{"compound": "C49-TiSi2 on Ge(111)", "method": "r2SCAN with HSE06 band edges", "Schottky barrier Φ_n [eV]": 0.646, "Schottky barrier Φ_p [eV]": 0.00634}
{"compound": "GaSi3 in contact with a-ZrO2", "method": "r2SCAN with HSE06 band edges", "remark": "a learned potential made the glass; doubtful", "Schottky barrier Φ_p [eV]": 4.12}
{"compound": "C2/c Lu2SiO5(11-1) on Fm-3m Mg2Si(111)", "method": "r2SCAN+rVV10", "work per unit area to separate the interface into two free surfaces [J/m^2]": 1.19, "shortest distance across the interface [angstrom]": 2.00, "interface dipole barrier [eV]": -1.42}
{"compound": "Mo5Si3(110)/cubic GeTe(110) interface", "method": "r2SCAN+rVV10", "remark": "this method failed a lab check: work of separation", "work per unit area to separate the interface into two free surfaces [J/m^2]": 2.40}
{"compound": "BaNi on amorphous SiO2", "method": "r2SCAN with HSE06 band edges", "remark": "a learned potential made the glass; doubtful", "Schottky barrier Φ_p [eV]": 6.44}
{"compound": "Pnnm NiSb2(110) on Pmc21 InGaN2(010) [wurtzite (10-10)]", "method": "r2SCAN+rVV10 with HSE06 band edges", "remark": "this method failed a lab check: a barrier's change between two metals on one substrate", "Schottky barrier Φ_n [eV]": 0.106, "Schottky barrier Φ_p [eV]": 1.49}
{"compound": "NiSb2(010)/Sb2Te(0001) interface, coincidence cell 2", "method": "r2SCAN+rVV10", "work per unit area to separate the interface into two free surfaces [J/m^2]": 0.539, "shortest distance across the interface [angstrom]": 2.83, "contact potential across the interface [eV]": 0.324}
{"compound": "Ir(111) on PbWO4(001) (scheelite structure)", "method": "r2SCAN+rVV10", "remark": "this method failed a lab check: a work of adhesion's change between two substrates", "reversible work per unit area to separate the interface into two free surfaces [J/m^2]": 0.960, "adhesion energy W_ad (capped at twice the metal's surface energy) [J/m^2]": 0.962, "wetting angle [deg]": 132}
{"compound": "Zn(0001)–monolayer ZrSe3 interface", "method": "r2SCAN+rVV10", "remark": "the sheet didn't stay whole", "unrelaxed work of separation W_sep [J/m^2]": 0.992, "interlayer distance [angstrom]": 2.88, "work function Φ of the contact [eV]": 4.30, "VL shift on addition of the two-dimensional layer [eV]": 0.872}
{"compound": "EuOsSi2", "space_group": "No. 11", "method": "r2SCAN", "net magnetic moment μ [Bohr magnetons per atom]": 0.00}
{"compound": "Ti3Al(10-10)/Al4CO4(010) interface", "method": "r2SCAN+rVV10", "remark": "this method failed a lab check: work of separation", "work per unit area to separate the interface into two free surfaces [J/m^2]": 2.34}
{"compound": "AlTa on amorphous HfO2", "method": "r2SCAN", "remark": "a learned potential made the glass", "work function of the metal surface exposed by separating the interface [eV]": 4.20, "unrelaxed work of separation [J/m^2]": 2.25}